DFT results

r²SCAN gives magnesium zinc aluminum selenide (Mg12Zn3AlSe16) (R3m, no. 160) a formation energy of -1.27 eV per atom. HSE gives Zn2PSe2S (C2/m, no. 12) a formation energy of -0.33 eV per atom. r2SCAN+rVV10 predicts that LiGdHg10Se4S8 (P1, no. 1) has a formation energy of -0.45 eV per atom. r2SCAN+rVV10 predicts that bismuth magnesium oxide (Bi2MgO6) (P-31m, no. 162) has a formation energy of -1.35 eV per atom. r²SCAN gives ordered Hf0.5Zr0.5O2 (P21/c, no. 14) a formation energy of -3.72 eV per atom. r²SCAN gives InTa6C3Se6 (P31m, no. 157) a formation energy of -0.77 eV per atom. r²SCAN gives Sn2(BF4)F3 (Pnma, no. 62) a formation energy of -2.71 eV per atom. r²SCAN predicts that lithium strontium bismuth selenide (LiSr2BiSe) (P21/m, no. 11) has a formation energy of -1.47 eV per atom. r2SCAN+rVV10 gives CuHgBe2GaTe5 (C2, no. 5) a formation energy of -0.32 eV per atom. Experiment gives Ni(NO3)2 (phase not stated) a formation enthalpy of -99.2 kcal/mol (298 K). r2SCAN+U+rVV10 gives Ni(NO3)2 (P-1) a formation energy of -0.56 eV per atom. r2SCANh gives strontium tantalum oxide (Sr11Ta3O18) (C2/c, no. 15) a formation energy of -3.12 eV per atom. In experiments on TaN (phase not stated), the formation enthalpy is -58.2 kcal/mol (298 K). r²SCAN predicts that theta-TaN (P-6m2, no. 187) (no spin) has a formation energy of -1.34 eV per atom. r²SCAN gives Li2HfTeO6 (R-3, no. 148) a formation energy of -2.32 eV per atom. r²SCAN gives zirconium aluminum silicide (ZrAlSi) (Cmcm, no. 63) a formation energy of -0.56 eV per atom. r²SCAN predicts that L12 ScGa3 (Pm-3m, no. 221) has a formation energy of -0.51 eV per atom. Experimentally, As4O6 (Fd-3m) has a formation enthalpy of -655.2 kJ/mol for As2O3 (octahedral, 298 K). r²SCAN predicts that arsenolite (As4O6) (Fd-3m) has a formation energy of -1.26 eV per atom. r²SCAN gives AlBO3 (P21/c, no. 14) a formation energy of -2.92 eV per atom. r²SCAN predicts that LiCo3GeO8 (R-3m) has a formation energy of -1.44 eV per atom. r²SCAN gives ScRh5In4 intermetallic (C2/m, no. 12) a formation energy of -0.68 eV per atom. r²SCAN predicts that gallium rhodium titanium oxide (Ga7RhTi8O28) (P1, no. 1) has a formation energy of -2.58 eV per atom. r2SCAN+rVV10 predicts that Mg7Zn8AlOF31 (Cm, no. 8) has a formation energy of -3.22 eV per atom. r²SCAN gives Li2Zr7N10 (C2/m) a formation energy of -1.65 eV per atom. r²SCAN predicts that ordered Ta1.5Nb0.5Si (Fmm2, no. 42) has a formation energy of -0.62 eV per atom. r²SCAN predicts that tantalum tungsten technetium oxide (TaW5TcO21) (P21, no. 4) (no spin) has a formation energy of -2.24 eV per atom.